DFT results

formula	case	method	remark	result
aluminium nitride	B dopant on a N site (B$_\text{N}$)	r²SCAN	the spin is unsure; this charge state isn't settled	local moment on the B atom (charge +3, in its PAW sphere) 0.26 μB; local moment on the B atom (charge +1, in its PAW sphere) 0.94 μB; local moment on the B atom (charge 0, in its PAW sphere) 0.62 μB; local moment on the B atom (charge -1, in its PAW sphere) 0.31 μB
gas-phase reaction Sn(NH2)2(NMe2)2 → Sn(NH2)(NMe2)2 + NH2	-	PBE0-D3(BJ)	not checked against measurements	bond dissociation enthalpy at 298 K 277.0 kJ/mol; reaction entropy at 298 K and 1 bar 166 J/(mol K)